First-principles data

| Formula | Case | Functional | Remark | Work of adhesion (between the lower TaN and the upper MoSi2) [J/m²] |
|---|---|---|---|---|
| the N-terminated rock-salt TaN(111) / C11b MoSi2(110) junction | listed from the bottom up, matched at 7:3 surface cells, strained by up to 2.6%, each crystal's close-packed rows turned from the last one's by 19° | RPBE | the same calculation in r2SCAN missed its lab check; an idealized interface; a layer is distorted or partly rebuilt; counted to the lower form of the bare face | 1.33 |